Simulation summary

crystal; symmetry; system; functional; result
BST50; I4mm; -; r2SCAN; formation energy -3.43 eV atom⁻¹
Al1 As1 In1 Sb1; R3m; Se_As center, doped with 25% selenium; PBE; "cell parameter a 3.931 angstrom; c 21.62 angstrom; ⟨d⟩ from the doped site to its 6 NNs 2.851 angstrom; per-atom volume change ΔV/V0 0.952 %"